compound  symmetry  theory  result
K2NaInSb2  Cmce  r2SCAN+rVV10  average partial charge on potassium by Bader partitioning 0.76 e; average partial charge on sodium by Bader partitioning 0.79 e; average partial charge on indium by Bader partitioning 0.32 e; average partial charge on antimony by Bader partitioning -1.31 e
Sr2ScPd7P3  I-4m2  r2SCAN  R(450 nm) 42 %; R(550 nm) 53 %; R(633 nm) 54 %; R(650 nm) 54 %